DFT results

Compound & Case & Functional & Remark & Internuclear distance r between the attacked yttrium and the leaving oxygen [angstrom] & Distance between the attacked Y and the N of the molecule [angstrom] & Distance between the attacking molecule's nitrogen and the transferring hydrogen [angstrom] & Distance between the leaving-group oxygen and the transferring hydrogen [angstrom] \\
\hline
glassy Y$_{2}$Si$_{2}$O$_{7}$ & reaction Y-O + NH3 → Y-NH2 + H-O of one molecule with one Y-O bond, one 2.3 Å bond taken as typical, Y (attacked, 7 O neighbours) and O (leaving, 1 Si and 3 Y neighbours at 98°, 105° and 129° to the bond), once reacted & r²SCAN+rVV10 & a learned potential made the glass; other bonds change too; the attacked bond doesn't fully break & 2.33 & 2.43 & 3.07 & 1.05 \\